| compound | symmetry | system | method | remark | result | experiment |
|---|---|---|---|---|---|---|
| zinc-blende InSb | F-43m | (110) surface, 11.5 Å film | PBEsol | - | EA 3.98 eV | electron affinity = 4.59 eV (single crystal, (110) face, photoelectric threshold minus gap) |
| TiZrO₄ | C2/m | (100) face, 18.2-Å-thick slab | PBEsol | - | valence band maximum below the vacuum level 7.08 eV | - |
| NbTaY₆O₁₄ | C2/m | - | SCAN | doubtful: it includes the strain energy of another functional's geometry | heat of formation -3.73 eV/atom | - |
| FeB-type TiSi | - | (001) face, 5.0-Å-thick slab | PBE | - | work function Φ 4.30 eV | - |